* tetragonal rutile tin dioxide, pair made of Ga substituting for Sn and F substituting for O, net charge 0 e: DFT (r2SCAN) (remark: such values missed their lab check, which had only other elements) initial-state Sn 3d binding-energy shift from the perfect crystal (one atom 2.6 Å from the defect's centre) 0.32 eV, initial-state Sn 3d binding-energy shift from the perfect crystal (one atom 3.0 Å from the defect's centre) 0.30 eV, initial-state Sn 3d binding-energy shift from the perfect crystal (one atom 4.0 Å from the defect's centre) -0.15 eV